First-principles data

NiAs-type NiBi in P63/mmc, (11-20) surface, 10.3 Å film
functional: DFT (LDA)
work function: 4.55 eV

GaAl4As5 in Imm2, (100) surface, 4.1 Å film
functional: HSE06@PBE
remark: doubtful: the k-points may have missed a band edge, or a crossing of bands
calculated band gap: 2.55 eV